First-principles data

- ReWZr2S8 (space group P3m1, No. 156): HSE06+D3(BJ) mean atomic volume 18.9 Å3/atom
- Sc6WO12 (space group R-3): DFT-PBEsol directionally averaged hole effective mass (harmonic mean) 1.090 m_0
- V3NbNi2 (space group P4/mmm, No. 123): DFT-PBEsol mean atomic volume 12.9 Å3/atom
- V2Se (space group P4/nmm, No. 129), +1.6% strain applied along the [001] axis: PBEsol+DMFT highest long-lived on-site d-electron moment in the paramagnetic (PM) phase 0.285 Bohr magnetons, max. d-shell μ_inst 1.909 Bohr magnetons, m*/m_band 1.312